DFT results

According to PBEsol, V<sub>5</sub>B<sub>2</sub>Si (I4/mcm) has a density of electronic states g(E) within roughly 0.4 eV on either side of the Fermi level of 0.472 states/eV per atom.
At the r2SCAN+SOC level, the point defect Ge<sub>Si</sub> in ThSiS (I4/mmm) (1 out of 10) (remark: doubtful) shows a density of electronic states g(E) within roughly 0.4 eV on either side of the Fermi level of 0.173 states/eV per atom.
At the PBE+D3(BJ) level, the point defect Zn<sub>Ag</sub> (site 3 of 3) in dyscrasite (Ag<sub>3</sub>Sb) (Pmm2) (Zn doping level: 4.17%) shows a density of electronic states g(E) within roughly 0.4 eV on either side of the Fermi level of 0.294 states/eV per atom.
According to PBEsol, W2GeSi3 (Amm2) has a density of electronic states g(E) within roughly 0.4 eV on either side of the Fermi level of 0.172 states/eV per atom.
At the PBE+rVV10L level, ordered W<sub>0.5</sub>Mo<sub>0.5</sub>N (P3m1) shows a density of electronic states g(E) within roughly 0.4 eV on either side of the Fermi level of 0.690 states/eV per atom.
According to PBEsol, Ti<sub>3</sub>CN<sub>2</sub> (Immm) has a density of electronic states g(E) within roughly 0.4 eV on either side of the Fermi level of 0.337 states/eV per atom.
At the PBEsol level, the point defect N<sub>i</sub> (q = 0) in beta-tin Si (periodic cell with 32 atoms) shows a density of electronic states g(E) within roughly 0.4 eV on either side of the Fermi level of 0.363 states/eV per atom.
At the PBEsol level, the point defect Ga<sub>Si</sub> (site 3 of 9) in ordered Ge<sub>0.5</sub>Si<sub>4.5</sub>C (Pm) (1 out of 18) shows a density of electronic states g(E) within roughly 0.4 eV on either side of the Fermi level of 0.103 states/eV per atom.
According to PBE, a neutral Al vacancy in Cu6AlSn (Pmm2) (32-atom cell) has a density of electronic states g(E) within roughly 0.4 eV on either side of the Fermi level of 0.302 states/eV per atom.
At the LDA level, ZrSeTe (P3m1) shows a density of electronic states g(E) within roughly 0.4 eV on either side of the Fermi level of 0.266 states/eV per atom.
At the PBE level, the point defect Ta<sub>Nb</sub> (site 1 of 3) in Hf<sub>2</sub>Nb<sub>3</sub>WN<sub>6</sub> (P3m1) (Ta doping level: 16.7%) shows a density of electronic states g(E) within roughly 0.4 eV on either side of the Fermi level of 0.316 states/eV per atom.
At the rSCAN level, the point defect Hf<sub>Ti</sub> in β-Ti<sub>3</sub>Au (Pm-3n) (Hf doping level: 8.33%) shows a density of electronic states g(E) within roughly 0.4 eV on either side of the Fermi level of 0.999 states/eV per atom.
At the r²SCAN level, RuIr<sub>2</sub>Si<sub>6</sub> (P-3m1) shows a density of electronic states g(E) within roughly 0.4 eV on either side of the Fermi level of 0.419 states/eV per atom.
According to r2SCAN+rVV10, the point defect V<sub>C</sub> (q = 0) (site 4 of 4) in ordered Sn<sub>2.5</sub>Ge<sub>0.5</sub>C<sub>2</sub> (Cm) (periodic cell with 30 atoms) has a density of electronic states g(E) within roughly 0.4 eV on either side of the Fermi level of 0.213 states/eV per atom.
According to GFN1-xTB (tight binding), the point defect Si<sub>Ge</sub> (q = 0) in ordered Ge<sub>0.125</sub>Si<sub>0.875</sub> (R3) (periodic cell with 32 atoms) has a density of electronic states g(E) within roughly 0.4 eV on either side of the Fermi level of 0.240 states/eV per atom.
According to PBE, SrYCoO<sub>4</sub> (I4mm) has a density of electronic states g(E) within roughly 0.4 eV on either side of the Fermi level of 0.282 states/eV per atom.